DFT results

Q: What does r2SCAN give for Cd2 Hg2 Te5 Zn1 (space group I-4m2)?
A: The hole mass (harmonic mean over directions) is 0.112 m_e.